Simulation summary

According to harmonic transition-state theory on optB88-vdW//rev-vdW-DF2, *NH2N → *NH2 + *N over Ru(0001) (remark: the same calculation in rev-vdW-DF2 missed its lab check on barriers) has a log10 of the forward rate constant in s⁻¹ at 200 °C of 9.0, a log10 of the forward rate constant in s⁻¹ at 300 °C of 9.8, a log10 of the forward rate constant in s⁻¹ at 400 °C of 10.3 and a log10 of the reverse rate constant in s⁻¹ at 300 °C, per site at unit coverages of -4.9. According to harmonic transition-state theory on rev-vdW-DF2, splitting of chemisorbed SiH3Br into adsorbed SiH3 and a bromine adatom on Si-terminated Mo5Si3(110) (remark: this method missed its lab check on barriers; the barrier may be too low, as DFT didn't follow the whole path; it probably has a faster way to split) has a log10 of the forward rate constant in s⁻¹ at 200 °C of 6.8, a log10 of the forward rate constant in s⁻¹ at 300 °C of 7.8, a log10 of the forward rate constant in s⁻¹ at 400 °C of 8.5, a log10 of the reverse rate constant in s⁻¹ at 300 °C, per site at unit coverages of -0.9 and a log₁₀ of the surface reaction probability per collision from the gas phase at 300 °C of 0.0. According to harmonic transition-state theory on r²SCAN+rVV10//rev-vdW-DF2, the reaction RhF6* → RhF5* + F* on Rh(111) (remark: the same calculation in rev-vdW-DF2 missed its lab check on barriers; the energy of spin polarization is rev-vdW-DF2's; the slab's lower magnetic state isn't used) has a log10 of the forward rate constant in s⁻¹ at 200 °C of 12.2, a log10 of the forward rate constant in s⁻¹ at 300 °C of 12.4 and a log10 of the forward rate constant in s⁻¹ at 400 °C of 12.4. According to harmonic transition-state theory on rev-vdW-DF2, the reaction ScCp2* + AlH3Cl* → ScHCp2* + AlH2Cl* on Al/Sc-terminated Al3Sc(111) (remark: this method missed its lab check on barriers; only an estimate, as no saddle converged) has a log10(k_f/s⁻¹) at 200 °C, per site at unit coverages of 11.1, a log10(k_f/s⁻¹) at 300 °C, per site at unit coverages of 11.3, a log10(k_f/s⁻¹) at 400 °C, per site at unit coverages of 11.4 and a log10 of the reverse rate constant in s⁻¹ at 300 °C, per site at unit coverages of 8.2.